When titanium(III) nitride in Fm-3m, #225 (uniaxial strain ⊥ (100), zero transverse strain) is calculated with DFT-PBEsol (remark: past the first instability in r2SCAN), the true stress σ at a tensile strain of 9% is 34.3 GPa, the true stress σ at a tensile strain of 12% is 37.8 GPa, the true stress σ at a tensile strain of 15% is 38.7 GPa, the true stress σ at a tensile strain of 18% is 38.0 GPa and the true stress σ at a tensile strain of 21% is 36.4 GPa.

When Sc-substituted wurtzite AlN (41.7% cation-site substitution) (fully relaxed Al28Sc20N48 supercell, one special quasi-random structure) is calculated with DFT (LDA) (remark: the same calculation in r2SCAN+rVV10 missed its lab check; functionals disagree widely), the electromechanical coupling factor kt² is 39.6 %.

When the gas-phase ion-pair formation e⁻ + AlMe2(NMe2) → AlMe2⁺ + NMe2⁻ + e⁻ is calculated with CCSD(T)//ωB97X-D3(BJ) (remark: not checked against measurements), the thermochemical reaction threshold ΔE(0 K) is 9.81 eV.

When P21/c ZrO2 containing clusters of neighboring substitutional Ge atoms at an overall cation fraction of 12.5% (Zr28Ge4O64 cell at its equilibrium lattice parameters) is calculated with HSE06 on r2SCAN+rVV10 geometries (remark: not checked against measurements; the monoclinic phase is strongly distorted), the energy difference from the polar Pca2_1 phase, E − E(Pca2_1) is -30.1 meV per formula unit.

We ran RPBE//rev-vdW-DF2 on Me-amd* + H2O* → HMe-amd* + OH* on the Ru(10-11) surface (HMe-amd: N,N'-dimethylacetamidine, Me-amd: N,N'-dimethylacetamidinate) and found that its reaction barrier referenced to the separately adsorbed reactants is 0.59 eV.

We ran scalar-relativistic Hartree-Fock on the Ni + Ga system (two neutral atoms in free space) (lowest potential curve found, separated-atom asymptote set to zero) (remark: not checked against measurements) and found that its V(r = 0.6 Å) is 735.3 eV, its V(r = 0.7 Å) is 435.8 eV, its V(r = 0.8 Å) is 262.0 eV, its V(r = 0.9 Å) is 158.5 eV, its V(r = 1 Å) is 98.73 eV and its V(r = 1.1 Å) is 61.22 eV.

We ran LC-ωPBE-D3(BJ)/SMD//B3LYP-D4 on the aqueous cleavage of the Si-O bond of Si(CH3)(OCH3)(CH2OC(O)(C(CH3)(=CH2)))-OCH3 by OH⁻ (associative attack at 1 molar etchant, with 3 more water molecules included explicitly) (remark: this method missed its lab check) and found that its Gibbs free energy barrier at 25 °C (largest rise from the reactants or any preceding minimum) is 64.0 kJ/mol and its log10 of the Eyring rate constant per bond (s⁻¹) at 25 °C and 1 M etchant is 1.6.

We ran HISS on Cl on O's site in amorphous In-Ga-Zn oxide (In:Ga:Zn = 1:1:4) (at an O site originally bonded to Ga at 1.85 Å, Ga at 1.85 Å, Zn at 1.92 Å) (remark: a learned potential made the glass; not checked against measurements; one site in one model; includes a lasting rearrangement of the glass) and found that its transition level ε(+/−) measured down from the CBM is -0.47 eV.

When an O atom (bonded to 1 In, 1 Ga and 2 Zn; 3.95 Å from the defect) at an O vacancy holding two H (charge +2; as one H on metal and a hydroxyl; the missing O was bonded to 2 In and 1 Zn; nearest metals In at 2.0 Å, In at 2.1 Å, Zn at 2.3 Å, In at 3.2 Å and Zn at 3.3 Å) in amorphous In-Ga-Zn oxide (In:Ga:Zn = 5:1:3) is calculated with HSE06 on r2SCAN geometries (remark: such values missed their lab check; a learned potential made the glass), the ¹⁷O quadrupolar coupling constant C_Q is -2.79 MHz.

When an O atom (in Cl3H2MoO2; bonded to H and Mo; donating an H bond to O; one of 2 alike) of the adsorbed product of the step O-MoOCl3* + H2O → O-MoCl3(OH)2* (earlier: MoOCl4 binds at O-H and loses Cl as HCl) on α-cristobalite SiO2 (101) with silanol number αOH = 4.9 nm⁻² (single silanols) (θ = 0.61 nm⁻²) is calculated with HSE06 ΔSCF on r2SCAN+rVV10 geometries (remark: not checked against measurements; the product may have lower forms), the chemical shift ΔEb of the oxygen 1s binding energy relative to oxygen bonded to molybdenum in MoOCl4 vapour is -1.28 eV.

We ran PBEsol ΔSCF on r2SCAN+rVV10 geometries on a C atom (in C6H10; bonded to 2 H and 2 C; one of 2 alike) of reacted 3-hexyne (inserted into a surface Si-Si bond) on Si(100)-(2×1), with one OH and one H on each dimer, and every OH on the same side of the row (coverage 0.85 per nm²) (remark: not checked against measurements; other products may be lower) and found that its core-level C 1s binding-energy shift (relative to C bonded to 2 H and 2 C in gaseous hexyne) is -1.94 eV.

We ran PBEsol on HSE06 geometries on C replacing O (C_O) in periclase (magnesium monoxide) (Q = 0, S = 1, symmetry ≈ D3d) (remark: such values missed their lab check; not corrected for spin contamination) and found that its electron spin dipole-dipole part of the fine-structure parameter D is 18210 MHz and its magnitude of the spin-spin contribution to the fine-structure parameter E is 0.00 MHz.

We ran B3LYP-D4/C-PCM on the second transition state for Si-N bond cleavage in the silicon nitride cluster model Si(NH2)2F-NHSiH3 by H3PO4 in water (2 further explicit waters, etchant at 1 mol/L, associative path; at this point: 2 H transfers) and found that its Si(central)–N(leaving) bond length is 1.716 angstrom and its imaginary-mode frequency νi (magnitude) is 932 cm^-1.

When the reaction O-H* + HfCp(OMe)3 → O-Hf(OMe)3* + CpH (HfCp(OMe)3 = (cyclopentadienyl)trimethoxohafnium) on amorphous Ta2O5 with 4.7 OH per nm² (1.27 nm² cell, gas at 10 Pa) is calculated with transition-state theory on ωB97M-V//r2SCAN+rVV10 (remark: r2SCAN+rVV10 missed its lab check on sticking probabilities; includes a rearrangement of the surface; one patch of a glass that a learned potential made; the slab has a lower form; with estimated vibrations), the log10 of the net rate per site in s⁻¹ at 150 °C, for this reaction in the absence of competing ones is -1.2, the log10 of the net rate per site in s⁻¹ at 250 °C, for this reaction in the absence of competing ones is 1.7, the log10 of the net rate per site in s⁻¹ at 350 °C, for this reaction in the absence of competing ones is 2.2 and the log10 of the net rate per site in s⁻¹ at 450 °C, for this reaction in the absence of competing ones is 1.1.

When an In atom (neighbours O at 2.08, 2.08, 2.10 and 2.24 Å; nearest metal Zn at 3.18 Å; 1.9 Å from the defect) with the most spin in its sphere at an O vacancy (charge +1; the missing O was bonded to 3 In; nearest metals In at 1.9 Å, In at 2.1 Å, In at 2.2 Å, Zn at 3.5 Å and Zn at 3.6 Å) in amorphous ternary oxide containing indium and zinc in a mole ratio of 2 to 1 is calculated with HSE06 on r2SCAN geometries (remark: not checked against measurements; a learned potential made the glass; the structure isn't a minimum in HSE06; it may ionize in a larger cell; this method's Ga and In couplings were 30 to 70% too small in two measured radicals; the isotropic part lacks core polarization; this form is never the stable one in HSE06), the ¹¹⁵In Fermi contact hyperfine coupling is 2163 MHz, the principal value of A(¹¹⁵In) with the smallest magnitude is 2096 MHz, the intermediate-magnitude principal value of the ¹¹⁵In hyperfine tensor is 2101 MHz and the ¹¹⁵In hyperfine interaction along the principal axis of strongest coupling is 2293 MHz.

When a free-standing (011) slab of polar orthorhombic (Pca21) HfO2 with 8 cation layers (c-axis polarization, NH-for-O substitution on both sides of the slab (3 per side, cell area 37 Å²)) is calculated with PBEsol on r2SCAN+rVV10 geometries (remark: not checked against measurements; sensitive to the arrangement of H), the vacuum-level shift on going from the negatively to the positively polarised face is -1.19 eV.